trigonal Ge3TeS2 in P3m1, No. 156 was studied in r2SCAN meta-GGA, where its density-of-states mass of the electrons equals 0.85 mₑ, its density-of-states mass of the holes equals 1.16 mₑ, its mean hole mass in r2SCAN equals 0.31 mₑ, its electrons' least distance to the next band, among the states near their edge equals 0.43 eV, its electron mass in the lightest direction equals 0.13 mₑ and its electron mass in the heaviest direction equals 0.34 mₑ.